Calculated properties

| crystal | case | method | remark | ⟨d<sub>NN</sub>⟩ around Ca [angstrom] | d<sub>min</sub>(Ca–NN) [angstrom] | largest first-shell Ca–neighbor separation [angstrom] | displacement Δr of Ca relative to the host lattice site [angstrom] | supercell magnetic moment per dopant atom [μB] | mean undoped-host bond length at the substitution site [angstrom] |
|---|---|---|---|---|---|---|---|---|---|
| GaN (P63mc) with Ca on 1.39% of the Ga sites (6.1×10²⁰ cm⁻³) | periodic array of neutral dopants, at the undoped r2SCAN lattice, site symmetry 3m | r2SCAN | not checked against measurements | 2.229 | 2.223 | 2.246 | 0.09 | 0.75 | 1.948 |